Calculated properties

## amorphous SiO₂ with a surface OH density of 4.1 nm⁻², band of the antisymmetric deformation of CH3 bonded to O (4 modes per cell) at the reacting site after the step O-H* + O-Hf(OMe)3* → (O)2Hf(OMe)2* + MeOH (earlier: Hf(OMe)4 monomer binds at O-H and loses OMe as MeOH), slab model with a cell area of 1.5 nm²
r2SCAN+rVV10 results
remark: not checked against measurements; one small patch, and a learned potential made the glass; the product may have lower forms
IR intensity per cell from the dynamic dipole normal to the surface: 9.9 km/mol

## Si(100)-(2×1), with one H on each dimer atom, band of the O-C stretch of CH3 bonded to O (mixed with the C-C stretch of CH2 bonded to C and Si; 3 modes per cell) at the reacting site after the step Si-H* + Si(nPr)(OMe)3 → Si-Si(nPr)(OMe)2* + MeOH, 1.2 nm² cell
PBEsol results
remark: not checked against measurements; the product may have lower forms; rough, from few k-points
infrared band strength per cell, summed over the two in-plane axes: 590 km/mol

## amorphous Si3N4 with 4.3 NH2 and 4.3 NH per nm², band of the antisymmetric C-H stretch of CH3 bonded to N (the highest in wavenumber of 3 such; 2 modes per cell) at the reacting site after the step N-H* + Hf(NMe2)4 → N-Hf(NMe2)3* + HNMe2, 1.2 nm² cell
r2SCAN+rVV10 results
remark: not checked against measurements; one small patch, and a learned potential made the glass; the product may have lower forms
IR intensity per cell from the dynamic dipole normal to the surface: 0.4 km/mol

## hydroxyl-terminated monoclinic HfO₂(-111) with 2.3 terminal and 2.3 bridged OH per nm², band of the Si-O stretch of O bonded to three Hf and Si (one mode per cell) at the reacting site after the step O-H* + SiCl4 → O-SiCl3* + HCl, slab model with a cell area of 1.3 nm²
rev-vdW-DF2 results
remark: not checked against measurements; the product may have lower forms
IR intensity per cell from the dynamic dipole normal to the surface: 110 km/mol

## amorphous InGaZnO₄ with a surface OH density of 6.9 nm⁻², band of the rock of CH3 bonded to C (mixed with the rock of CH2 bonded to C and O; the 3rd highest in wavenumber of 3 such; 4 modes per cell) at the reacting site after the step O-H* + Si(OEt)4 → O-Si(OEt)3* + EtOH, slab model with a cell area of 1.2 nm²
rev-vdW-DF2 results
remark: not checked against measurements; one small patch, and a learned potential made the glass; the product may have lower forms
IR intensity per cell from the dynamic dipole normal to the surface: 7.0 km/mol